First-principles data

crystal; space group; case; method; remark; result
Al2In4N3P3; Cm; -; PET-OMat-S (machine-learned potential); -; bulk modulus 85 GPa
NiZnSn2; P-3m1; (10-10) surface, 3.7 Å film; DFT-PBE; -; work function 4.26 eV
ZrTiSi4; Amm2; Sc substituting for Zr, 20% Sc; DFT-PBEsol; -; density of states within about 0.4 eV of the Fermi level 0.267 states/eV per atom
Pb6SnSe7; I4/mmm; neutral interstitial Pb (Pb(i)), 28-atom cell, μ_i = μ_i(pure element); DFT-PBE; doubtful; formation energy 2.30 eV